{"compound": "tetragonal Sr2Ni4InSb3", "space_group": "P-4m2, tetragonal", "method": "DFT-r2SCAN", "spectral position of the reflectivity minimum [nm]": 440, "reflectance at the dip [%]": 28}
{"compound": "cubic AgAuZn2", "space_group": "Fm-3m, cubic", "method": "DFT-r2SCAN", "spectral position of the reflectivity minimum [nm]": 530, "reflectance at the dip [%]": 47}
{"compound": "tetragonal Pt2MnGa", "space_group": "P4/mmm, tetragonal", "method": "DFT-r2SCAN", "spectral position of the reflectivity minimum [nm]": 550, "reflectance at the dip [%]": 45}
{"compound": "monoclinic La6C2NSe3", "space_group": "C2/m, monoclinic", "method": "DFT-r2SCAN", "spectral position of the reflectivity minimum [nm]": 540, "reflectance at the dip [%]": 22}
{"compound": "cubic GdAg2In", "space_group": "Fm-3m, cubic", "method": "DFT-r2SCAN", "spectral position of the reflectivity minimum [nm]": 450, "reflectance at the dip [%]": 43}
{"compound": "orthorhombic Ca3In2Sn", "space_group": "Cmmm, orthorhombic", "method": "DFT-r2SCAN", "spectral position of the reflectivity minimum [nm]": 480, "reflectance at the dip [%]": 50}
{"compound": "orthorhombic Sr2PdPtN2", "space_group": "Pmmm, orthorhombic", "method": "DFT-r2SCAN", "spectral position of the reflectivity minimum [nm]": 460, "reflectance at the dip [%]": 24}
{"compound": "monoclinic Ag2Sb", "space_group": "C2/m, monoclinic", "method": "DFT-r2SCAN", "spectral position of the reflectivity minimum [nm]": 480, "reflectance at the dip [%]": 58}
{"compound": "cubic Ta (tantalum)", "space_group": "Pm-3n, cubic", "method": "DFT-r2SCAN", "spectral position of the reflectivity minimum [nm]": 440, "reflectance at the dip [%]": 51}
{"compound": "orthorhombic Cu5Zn3", "space_group": "Cmmm, orthorhombic", "method": "DFT-r2SCAN", "spectral position of the reflectivity minimum [nm]": 480, "reflectance at the dip [%]": 44}
{"compound": "La4OsRhCl2", "space_group": "P2/m", "method": "r2SCAN+rVV10", "spectral position of the reflectivity minimum [nm]": 560, "reflectance at the dip [%]": 34}
{"compound": "rhombohedral Mg4ZrNb3N8", "space_group": "R-3m, rhombohedral", "method": "DFT-r2SCAN", "spectral position of the reflectivity minimum [nm]": 670, "reflectance at the dip [%]": 7}
{"compound": "tetragonal MgPd6Zn", "space_group": "P4/mmm, tetragonal", "method": "DFT-r2SCAN", "spectral position of the reflectivity minimum [nm]": 610, "reflectance at the dip [%]": 56}
{"compound": "cubic V3Ga2N", "space_group": "P4132, cubic", "method": "DFT-r2SCAN", "spectral position of the reflectivity minimum [nm]": 430, "reflectance at the dip [%]": 43}
{"compound": "tetragonal MnAu3", "space_group": "P4/mmm, tetragonal", "method": "DFT-r2SCAN", "spectral position of the reflectivity minimum [nm]": 560, "reflectance at the dip [%]": 55}
{"compound": "Ba2GaSi", "space_group": "Amm2", "method": "DFT-r2SCAN", "spectral position of the reflectivity minimum [nm]": 620, "reflectance at the dip [%]": 39}